First-principles data

When B5N4P in #119 is calculated with GFN1-xTB (tight binding), the theoretical max. energy gap near E_F is 2.592 eV and the theoretical energy separation between the highest filled and lowest empty states is 2.592 eV.
When the (010) surface of GdO2 in C2/m (3.9 Å film) is calculated with hybrid DFT (HSE06), the largest atomic spin magnetic moment is 6.886 Bohr magnetons.
We ran PBEsol0 on CsBiO2 in #15 and found that its theoretical max. energy gap near E_F is 4.061 eV and its theoretical energy separation between the highest filled and lowest empty states is 4.061 eV.
When BeZn3S4 in #215 is calculated with DFT (PBEsol), the B_0 is 83 GPa.
When a (010) film of V3W3Cr2 (about 8 Å thick ({110} on the underlying tetragonal axes)) is calculated with EV93, the vacuum work function is 4.26 eV.
When Sc4CNS2 in #10 is calculated with DFT (r2SCAN), the D(E) averaged from about 0.4 eV below to about 0.4 eV above E_F is 0.250 states/eV per atom.
We ran DFT (PBEsol) on LiFePb2O6 in #15 (remark: not the ground state) and found that its volume is 13.3 Å³/atom.
When the neutral copper self-interstitial (Cu_i) in Ag2CuAl2 in #166 (supercell size: 35 atoms) is calculated with DFT (PBEsol) (remark: doubtful: this method may have relaxed the cell to another structure than the given one), the D(E) averaged from about 0.4 eV below to about 0.4 eV above E_F is 0.296 states/eV per atom.
When the (100) CaRh2GaGe surface in #107 (film 4.2 angstroms in thickness) is calculated with DFT (PBEsol), the D(E) averaged from about 0.2 eV below to about 0.2 eV above E_F is 0.714 states/eV per atom.
We ran DFT (r2SCAN) on iodine at the selenium position (ISe) in La3BiSe2 in #164 (1/8 substitution) and found that its D(E) averaged from about 0.4 eV below to about 0.4 eV above E_F is 0.516 states/eV per atom.
We ran PET-OMat-S (machine-learned potential) on titanium at the hafnium position (TiHf) (15-fold site) in Hf5AlSn2 in #15 (1/20 substitution) and found that its energy of substitution is 0.19 eV.
We ran PET-OMat-S (machine-learned potential) on a neutral Te-on-Se antisite (site 2 of 4) in TaMo3Se4Te4 in P1 (24-atom cell, from the pure elements) (remark: doubtful: it includes the strain energy of another functional's geometry) and found that its E_form is 0.90 eV.
When a neutral selenium-on-sulfur antisite defect (SeS) (site 3 of 3) in ordered Hg0.2Zn0.8S0.6Se0.4 in #44 (30-atom supercell, referenced to the pure elements) is calculated with r2SCAN+rVV10, the E_form is 0.29 eV.
When Cu substituting for Pb in β-PbO2 in P42/mnm (1 in 8) is calculated with hybrid DFT (HSE06) (remark: doubtful: a missing or small moment may come from starting with too little spin, or none), the total spin moment per cell is 0.000 Bohr magnetons and the largest atomic spin magnetic moment is 0.000 Bohr magnetons.
When the neutral technetium vacancy (VTc) in TcF2Cl2 in #65 (supercell size: 30 atoms) is calculated with rev-vdW-DF2, the D(E) averaged from about 0.4 eV below to about 0.4 eV above E_F is 0.771 states/eV per atom.
When the (010) AgCuAu2Sn2 surface in #67 (film 6.6 angstroms in thickness) is calculated with hybrid DFT (HSE06) (remark: doubtful), the D(E) averaged from about 0.2 eV below to about 0.2 eV above E_F is 0.244 states/eV per atom.
When ScCl2Br in C2/m is calculated with DFT-LDA, the ΔE_f is -2.28 eV/atom.
We ran MS2 on SnSi3O8 in P3m1 and found that its harmonic mean of the directional hole effective masses is 2.173 mₑ.
We ran PET-OMAD-S+D3(BJ) (machine-learned potential) on Zn substituting for Hg in HHgOF in P212121 (1 in 8) and found that its energy of substitution is -2.13 eV.
When a sheet of germanium phosphide (GeP) in #166 (layer count 1) is calculated with HSE06+D3(BJ) (remark: doubtful: it includes the strain energy of another functional's geometry), the ΔE_f is 0.10 eV/atom.
When the (11-20) facet of sodium diselenide (NaSe) in #194 (film 4.7 angstroms in thickness) is calculated with HISS, the electron affinity χ is 2.33 eV.
When a neutral Co-on-Ga antisite in Fe3Co3Ga2 in Pmmm (32-atom cell, from the pure elements) is calculated with PET-OMat-S (machine-learned potential), the E_form is 0.66 eV.
When the (001) WInO4 surface in #14 (film 8.0 angstroms in thickness) is calculated with hybrid DFT (HSE06) (remark: doubtful: it includes the strain energy of another functional's geometry), the surface energy γ is 0.80 J m-2.
We ran DFT (PBEsol) on a neutral Cd vacancy (site 6 of 6) in Cd3ZnS4 in Pm (32-atom cell, from the pure elements) and found that its E_form is 3.86 eV.
When a sheet of WSnS2Te2 in Cm (1 layer) is calculated with hybrid DFT (HSE06) (remark: doubtful: it includes the strain energy of another functional's geometry), the ΔE_f is -0.07 eV/atom.
When Hg substituting for Cd (site 1 of 2) in MgCdTe2 in P1 (1 in 8) is calculated with AM05, the theoretical max. energy gap near E_F is 1.335 eV and the theoretical energy separation between the highest filled and lowest empty states is 1.335 eV.
We ran PET-OMat-S (machine-learned potential) on the (101) Zr4PtGa surface in #124 (film 6.3 angstroms in thickness) and found that its surface energy γ is 1.62 J m-2.
When SnTaVS6 in #8 is calculated with rev-vdW-DF2, the volume is 20.0 Å³/atom.
When In6Se3S5 in R3m is calculated with hybrid DFT (HSE06), the D(E) averaged from about 0.4 eV below to about 0.4 eV above E_F is 0.289 states/eV per atom.
When AgCdHgAlTe4 in #82 is calculated with DFT (PBEsol), the volume is 32.1 Å³/atom.
When wolframite-type scandium tantalate is calculated with DD-RSH-CAM, the theoretical max. energy gap near E_F is 7.124 eV and the theoretical energy separation between the highest filled and lowest empty states is 7.124 eV.
When the (100) Zr2PtSi2Ge surface in #31 (film 6.0 angstroms in thickness) is calculated with DFT (r2SCAN), the mean nearest-neighbour distance is 2.543 angstrom, the film thickness (nucleus to nucleus) is 4.398 angstrom and the separation of the closest pair of atoms is 2.347 angstrom.